- the reaction N2H4* → NH2NH* + H* on Ru(0001) precovered with 11.8 O per nm², 1.02 nm² cell: RPBE//rev-vdW-DF2 barrier height from the adsorbed reactant to the transition state 1.59 eV, activation barrier for the back reaction starting from separately adsorbed products 1.14 eV, ΔΔE_TS (covered − clean, each vs. gas phase) 0.86 eV
- surface reaction CpH_ads → Cp_ads + H_ads on Al₃Ti(110) with Al termination: optB88-vdW//rev-vdW-DF2 (remark: the same calculation in rev-vdW-DF2 missed its lab check) barrier height from the adsorbed reactant to the transition state 0.78 eV, transition-state level on the energy profile, with the gas-phase reactant as zero -0.09 eV
- the reaction Al(CH3)3Br* → Al(CH3)3* + Br* on Mo(110): r2SCAN+rVV10//rev-vdW-DF2 (remark: the same calculation in rev-vdW-DF2 missed its lab check; an adsorbate has partly split; a pose with a barely broken bond is lower; the path may rise further; only an estimate, as no saddle converged; further bonds break past the saddle) barrier height from the adsorbed reactant to the transition state 0.00 eV
- the reaction IrO(acac)* → Ir(acac)* + O* on Ir(211), acac: acetylacetonate: optB88-vdW//rev-vdW-DF2 (remark: the same calculation in rev-vdW-DF2 missed its lab check; the barrier may be too low, as DFT didn't follow the whole path) barrier height from the adsorbed reactant to the transition state 0.55 eV
- reaction C2H2* → 2 CH* on Ni/Si-terminated NiSi(010) (axes b < a < c): r2SCAN+rVV10//rev-vdW-DF2 (remark: the same calculation in rev-vdW-DF2 missed its lab check; the barrier may be too low, as DFT didn't follow the whole path) barrier height from the adsorbed reactant to the transition state 1.21 eV, transition-state level on the energy profile, with the gas-phase reactant as zero -1.90 eV
- TaN(101̄1) surface reaction Ta(CH₃O)₃(NH)* → Ta(CH₃O)₃N* + H* (ε phase, N-terminated slab): rev-vdW-DF2 (remark: this method missed its lab check) barrier height from the adsorbed reactant to the transition state 0.73 eV
- the reaction SiHOH* → SiOH* + H* on Mo/Si-terminated tetragonal MoSi2(110): RPBE//rev-vdW-DF2 barrier height from the adsorbed reactant to the transition state 0.64 eV
- reaction C2* → 2 C* on Al-terminated θ-CuAl2(001): optB88-vdW//rev-vdW-DF2 (remark: the same calculation in rev-vdW-DF2 missed its lab check; the saddle has no imaginary mode on a rigid slab) barrier height from the adsorbed reactant to the transition state 1.96 eV